Computed values

| Crystal | System | Functional | Remark | Result |
|---|---|---|---|---|
| low-cristobalite SiO2 (101) facet carrying trimethylsilyloxy groups at 2.4/nm² and OH at 2.4/nm² | N atom (in a molecule with no bond to the surface; bonded to 2 C and Zr; one of 4 alike) of intact adsorbed Zr(NEtMe)4, surface coverage 0.61 nm⁻² | PBEsol ΔSCF on r²SCAN+rVV10 geometries | its lab check passed, but had no case like this; one of several forms of this termination | core-level N 1s binding energy (from the vacuum level of the adsorbate-free surface, calibrated to one measured line) 402.01 eV |
| gas-phase protolysis SiH(N(CH3)2)3 + CH3OH → SiH(N(CH3)2)2(OCH3) + HN(CH3)2 | - | ωB97M-V//ωB97X-D3(BJ) | this method missed its lab check on activation energies | activation enthalpy at 298 K (from separated reactants, singlet path) 60.0 kJ/mol |